Simulation summary

[DFT-r2SCAN] the fcc Cu(111) / C49 HfSi2(001) junction, listed from the bottom up, matched at 19:4 surface cells, strained by up to 1.9%, each crystal's close-packed rows turned from the last one's by 1° (remark: an idealized interface): bottom Cu net Bader charge per unit interface area = -1.9 e/nm², net Bader charge per area of the upper HfSi2 = 1.9 e/nm²
[r2SCAN+rVV10] fcc Cu(111) / one sheet of 2H-TaS2 / fcc Cu(111) junction, listed from the bottom up, matched at 12:7:12 surface cells, strained by up to 0.4%, each crystal's close-packed rows turned from the last one's by 11° then 11°, the two leads aligned, taking the sheet's zigzag rows (remark: an idealized interface): bottom Cu net Bader charge per unit interface area = 2.3 e/nm², net Bader charge per area of the 2H-TaS2 = -4.6 e/nm², Q_Bader/A of the upper Cu = 2.3 e/nm²
[DFT-r2SCAN] fcc Cu(111) / ~10 Å melt-quenched Ti2ON / fcc Cu(111) junction, the lowest in energy of 3 small samples, listed from the bottom up, close-packed rows parallel, the two leads aligned (remark: a learned potential made the glass): bottom Cu net Bader charge per unit interface area = -3.8 e/nm², areal Bader charge density of the Ti2ON = 7.3 e/nm², Q_Bader/A of the upper Cu = -3.5 e/nm²
[DFT-r2SCAN] Ta-terminated rock-salt TaN(111) barrier layer of 3 atomic planes between fcc Cu(111) leads, listed from the bottom up, matched at 13:9:13 surface cells, strained by up to 1.5%, each crystal's close-packed rows turned from the last one's by 14° then 14°, the two leads twinned (remark: an idealized interface): bottom Cu net Bader charge per unit interface area = -4.4 e/nm², areal Bader charge density of the TaN = 8.8 e/nm², Q_Bader/A of the upper Cu = -4.5 e/nm²
[DFT-r2SCAN] the fcc Cu(001) / fcc Rh(001) junction, listed from the bottom up, coherent, strained by up to 3.1%, close-packed rows parallel (remark: an idealized interface): bottom Cu net Bader charge per unit interface area = 1.4 e/nm², Q_Bader/A of the upper Rh = -1.4 e/nm²
[DFT-r2SCAN] the fcc Cu(111) / C54 TiSi2(001) junction, listed from the bottom up, matched at 13:4 surface cells, strained by up to 2.4%, each crystal's close-packed rows turned from the last one's by 15°, with a the shortest axis and c the longest (remark: an idealized interface): bottom Cu net Bader charge per unit interface area = -2.0 e/nm², net Bader charge per area of the upper TiSi2 = 2.0 e/nm²
[DFT-r2SCAN] interface of fcc Cu and C11b Re2Al with Cu(111) ∥ Re2Al(103), listed from the bottom up, matched at 18:5 surface cells, strained by up to 1.5%, each crystal's close-packed rows turned from the last one's by 3° (remark: an idealized interface): bottom Cu net Bader charge per unit interface area = -2.1 e/nm², net Bader charge per area of the upper Re2Al = 2.1 e/nm²